When ordered Ge0.5625Si0.4375 (P3m1, trigonal) is calculated with LAK (remark: doubtful: it includes the strain energy of another functional's geometry), the ΔHf is 0.04 eV per atom.
When Ga4Pd2Sc (R-3m, rhombohedral) is calculated with MACE-MPA-0 (machine-learned potential), the ΔHf is -0.62 eV per atom.
We ran r2SCAN+rVV10 on NiPtGeSi (P4mm, tetragonal) and found that its ΔHf is -0.32 eV per atom.
When CaGeBr6 (Fm-3m, cubic) is calculated with PET-MAD-S 1.6 (machine-learned potential), the ΔHf is -1.08 eV per atom.
When AuK5As2 (R-3m, rhombohedral) is calculated with GGA-PBEsol, the ΔHf is -0.41 eV per atom.
When Mg3Al3Si2TaO14 (P321) is calculated with SCAN (remark: doubtful: it includes the strain energy of another functional's geometry), the ΔHf is -3.13 eV per atom.
When Ni2BiSbO8 (Imm2) is calculated with HSE, the ΔHf is -1.00 eV per atom.
When In4BP2As3 (R3m) is calculated with PET-OMAD-S (machine-learned potential), the ΔHf is 0.01 eV per atom.